r2SCAN run on YbTi2Al20 (Fd-3m) finished: C_abs/V of a small sphere in water (400–700 nm) = 9.3 μm²/μm³, C_abs/V of a small sphere in water (700–1350 nm) = 2.3 μm²/μm³
r2SCAN run on Mg2Ru5AlP2 (P4/mbm) finished: C_abs/V of a small sphere in water (400–700 nm) = 16 μm²/μm³, C_abs/V of a small sphere in water (700–1350 nm) = 9.1 μm²/μm³
r2SCAN run on orthorhombic SrLaRh2In4 (Amm2) finished: C_abs/V of a small sphere in water (400–700 nm) = 16 μm²/μm³, C_abs/V of a small sphere in water (700–1350 nm) = 6.8 μm²/μm³
r2SCAN run on monoclinic Sr2MgIn2 (C2/m) finished: C_abs/V of a small sphere in water (400–700 nm) = 24 μm²/μm³, C_abs/V of a small sphere in water (700–1350 nm) = 6.5 μm²/μm³
r2SCAN run on tetragonal ScRh4B4 (P42/nmc) finished: C_abs/V of a small sphere in water (400–700 nm) = 13 μm²/μm³, C_abs/V of a small sphere in water (700–1350 nm) = 5.2 μm²/μm³
r2SCAN run on monoclinic Mg3Zn2In2 (C2/m) finished: C_abs/V of a small sphere in water (400–700 nm) = 7.3 μm²/μm³, C_abs/V of a small sphere in water (700–1350 nm) = 2.7 μm²/μm³
r2SCAN run on orthorhombic NbNi2Ir (Cmcm) finished: C_abs/V of a small sphere in water (400–700 nm) = 7.3 μm²/μm³, C_abs/V of a small sphere in water (700–1350 nm) = 2.2 μm²/μm³
r2SCAN run on tetragonal RhPt5Zn4 (P4/mmm) finished: C_abs/V of a small sphere in water (400–700 nm) = 17 μm²/μm³, C_abs/V of a small sphere in water (700–1350 nm) = 4.5 μm²/μm³
r2SCAN run on ThSi2-type YSi2 (I41/amd) finished: C_abs/V of a small sphere in water (400–700 nm) = 16 μm²/μm³, C_abs/V of a small sphere in water (700–1350 nm) = 3.8 μm²/μm³
r2SCAN run on Hf3ZrSi2 (Fmm2) finished: C_abs/V of a small sphere in water (400–700 nm) = 13 μm²/μm³, C_abs/V of a small sphere in water (700–1350 nm) = 5.1 μm²/μm³
r2SCAN run on tetragonal Sc2Pt3CuSi4 (P-4m2) finished: C_abs/V of a small sphere in water (400–700 nm) = 17 μm²/μm³, C_abs/V of a small sphere in water (700–1350 nm) = 7.4 μm²/μm³
r2SCAN run on orthorhombic YbPtZn (Pnma) finished: C_abs/V of a small sphere in water (400–700 nm) = 20 μm²/μm³, C_abs/V of a small sphere in water (700–1350 nm) = 5.2 μm²/μm³
r2SCAN+rVV10 run on orthorhombic La2InSe (Cmcm) finished: C_abs/V of a small sphere in water (400–700 nm) = 26 μm²/μm³, C_abs/V of a small sphere in water (700–1350 nm) = 9.6 μm²/μm³
r2SCAN run on rhombohedral Sc2Mg2Au3 (R-3m) finished: C_abs/V of a small sphere in water (400–700 nm) = 23 μm²/μm³, C_abs/V of a small sphere in water (700–1350 nm) = 4.2 μm²/μm³
r2SCAN run on tetragonal TiMoGa6 (P4/mmm) finished: C_abs/V of a small sphere in water (400–700 nm) = 6.8 μm²/μm³, C_abs/V of a small sphere in water (700–1350 nm) = 2.3 μm²/μm³
r2SCAN run on monoclinic Hf3Zr2TaN6 (C2/m) finished: C_abs/V of a small sphere in water (400–700 nm) = 43 μm²/μm³, C_abs/V of a small sphere in water (700–1350 nm) = 1.1 μm²/μm³
r2SCAN run on hexagonal Zr2Cu3Al (P63/mmc) finished: C_abs/V of a small sphere in water (400–700 nm) = 19 μm²/μm³, C_abs/V of a small sphere in water (700–1350 nm) = 4.5 μm²/μm³
r2SCAN run on AgZn4Ga (C2/c) finished: C_abs/V of a small sphere in water (400–700 nm) = 5.8 μm²/μm³, C_abs/V of a small sphere in water (700–1350 nm) = 1.9 μm²/μm³
r2SCAN run on rocksalt HoP finished: C_abs/V of a small sphere in water (400–700 nm) = 12 μm²/μm³, C_abs/V of a small sphere in water (700–1350 nm) = 4.6 μm²/μm³
r2SCAN run on tetragonal Mg9In2Al (P4/mmm) finished: C_abs/V of a small sphere in water (400–700 nm) = 7.0 μm²/μm³, C_abs/V of a small sphere in water (700–1350 nm) = 1.6 μm²/μm³
r2SCAN run on hexagonal AgAu3Zn5 (P63/mcm) finished: C_abs/V of a small sphere in water (400–700 nm) = 11 μm²/μm³, C_abs/V of a small sphere in water (700–1350 nm) = 2.0 μm²/μm³
r2SCAN run on orthorhombic Sr6Ag5Au (Cmmm) finished: C_abs/V of a small sphere in water (400–700 nm) = 32 μm²/μm³, C_abs/V of a small sphere in water (700–1350 nm) = 15 μm²/μm³
r2SCAN+rVV10 run on tetragonal Cs3In2Cl7 (I4/mmm) finished: C_abs/V of a small sphere in water (400–700 nm) = 0.42 μm²/μm³, C_abs/V of a small sphere in water (700–1350 nm) = 26 μm²/μm³
r2SCAN run on orthorhombic Ca3Y3Si4 (Amm2) finished: C_abs/V of a small sphere in water (400–700 nm) = 15 μm²/μm³, C_abs/V of a small sphere in water (700–1350 nm) = 5.0 μm²/μm³